Computed values

MS-B86bl run on WC-type niobium mononitride finished: density of electronic states g(E) within roughly 0.4 eV on either side of the Fermi level = 0.140 states/eV per atom
HSE run on Sc₅RhAu₄ intermetallic (P4/mmm), (110) face, 7.0 Å film finished: theoretical VBM–CBM gap = 0.0 eV